When an ordered monolayer of the phosphonic acid C11H25O3P (R-PO(OH)2 → RPO3H* + H*, R = undecyl, H* on a surface anion) on bare wurtzite ZnO(10-10) is calculated with BEEF-vdW on rev-vdW-DF2 geometries (remark: not checked against measurements; a small difference, which magnifies errors; at one density or more, protons moved, so the layer isn't quite the equation's product), the incremental reaction energy per added molecule (2.39 → 2.98 nm⁻², negative if exothermic) is -3.0 eV. When the band of the umbrella of CH3 bonded to Si (3 modes per cell) at the reacting site before the step O-SiMe3* + AlMe3 → O-AlMe2* + SiMe4 (earlier: SiMe3(NMe2) binds at O-H and loses NMe2 as HNMe2) on alpha-cristobalite SiO2 (101) surface carrying 4.9 × 10¹⁴ single silanols/cm² (1.6 nm² supercell) is calculated with DFT (PBEsol) (remark: not checked against measurements), the infrared intensity I_⊥ (per cell, field perpendicular to the surface plane) is 20 km/mol. When the gas-phase protolysis Pt(acac)2 + CH3CH(CH3)OH → Pt(CH3CH(CH3)O)(acac) + Hacac (Hacac: acetylacetone (enol), acac: acetylacetonate) is calculated with ωB97M-V//ωB97X-D3(BJ) (remark: this method missed its lab check on transition metals' reaction enthalpies; a species has a lower, rearranged form), the ΔH_rxn at 298 K is 156.1 kJ/mol, the Δ_rG(100 °C, 1 bar) is 148.9 kJ/mol, the Δ_rG(200 °C, 1 bar) is 146.9 kJ/mol, the Δ_rG(300 °C, 1 bar) is 145.0 kJ/mol and the Δ_rG(400 °C, 1 bar) is 143.2 kJ/mol. When an O atom (bonded to 4 Hf at 2.08 to 2.20 Å; 2.7 Å from the defect's centre; 5.2 Å into the monoclinic HfO2 from the interface) at an O vacancy (charge -2; 5.9 Å into the monoclinic HfO2 from the interface) in a stack of m-HfO2(001) on a-SiO2 is calculated with PBEsol ΔSCF on HSE06 geometries (remark: atoms' shifts narrowly missed their lab check; one small model of the interface), the O 1s BE shift vs. the same atom without the defect is -0.47 eV, the O 1s chemical shift due to initial-state effects, relative to the same atom in the defect-free system is -0.32 eV and the O 1s ΔBE, final-state part (with defect minus without, same atom) is -0.15 eV.